crystal & space group & method & result \\
\hline
La3TiAl8 & R3m & r2SCAN meta-GGA & magnetisation 0.080 T; spin polarisation at Fermi level -34 % \\
TaNi$_{5}$Rh$_{2}$ & #55 & r2SCAN meta-GGA & calculated band gap with spin-orbit coupling 0.00 eV \\
Ba$_{2}$Pt & #164 & r2SCAN+rVV10 & interband ε2 (0.5 eV) 29; interband ε2 (0.75 eV) 21; interband ε2 (1 eV) 15; interband ε2 (1.25 eV) 15; interband ε2 (1.5 eV) 11; interband ε2 (2 eV) 6.9 \\
BaCa$_{2}$Ag$_{2}$Sn$_{2}$ & #166 & r2SCAN meta-GGA & interband ε2 (3 eV) 11; interband ε2 (5 eV) 4.4 \\
Ca$_{2}$Ag$_{4}$Zn$_{3}$In & #115 & r2SCAN meta-GGA & reflectance (450 nm) 75 %; reflectance (550 nm) 82 %; reflectance (633 nm) 84 %; reflectance (650 nm) 84 % \\
Cr(BF$_{4}$)F & #15 & r2SCAN+U & elastic constant (C11) 21.0 GPa; elastic constant (C12) 8.7 GPa; elastic constant (C13) 14.3 GPa; elastic constant (C22) 12.8 GPa; elastic constant (C23) 3.1 GPa; elastic constant (C33) 57.9 GPa \\
YMgNi2Ge2 & P-3m1 & r2SCAN meta-GGA & bulk modulus 112 GPa \\
Bi2Mo3O12 & P21/c & r2SCAN meta-GGA & electron mass (at 2° from a) 1.5 m_e; electron mass (along b) 3.0 m_e; electron mass (at 2° from the normal to the ab plane) 8.1 m_e \\
Fe$_{3}$NiPt$_{12}$ & #123 & r2SCAN+SOC & magnetic anisotropy constant -1.19 MJ/m³; magnetic anisotropy energy -0.43 meV per magnetic atom; spin magnetisation 0.78 T \\
Ba2CeWO6 & P-1 & HSE06 hybrid DFT & calculated band gap 1.06 eV \\
FePtSbO$_{6}$ & #163 & r2SCAN+U & electron density of states mass 16 m_e; effective density of conduction states at 300 K 1.6e+21 per cm³; distance to the next conduction band of its spin 0.00 eV; hole mass 2.2 m_e; hole density of states mass 4.8 m_e; effective density of valence states at 300 K 2.7e+20 per cm³ \\
YFe$_{4}$As$_{2}$ & #136 & r2SCAN meta-GGA & quadrupole coupling size (As) 32.1 MHz; highest NQR line (As) 16.4 MHz \\
Ta2NbIr3 & Imma & r2SCAN meta-GGA & mean Bader basin volume (Ta) 12.4 Å³; mean Bader basin volume (Nb) 13.1 Å³; mean Bader basin volume (Ir) 19.2 Å³ \\
MgMnCu4 & F-43m & r2SCAN meta-GGA & plasma frequency 5.95 eV; rms Fermi velocity 6.74 ×10⁵ m/s; resistivity times mean free path 10.3 ×10⁻¹⁶ Ω m²; spin polarisation of current 11 % \\
PaVCl6 & C2/m & r2SCAN+U+rVV10 & electron mass (along [10−1]) 1.1 m_e \\
YSn$_{2}$Se$_{4}$ & #63 & r2SCAN+rVV10 & energy of formation -0.99 eV per atom \\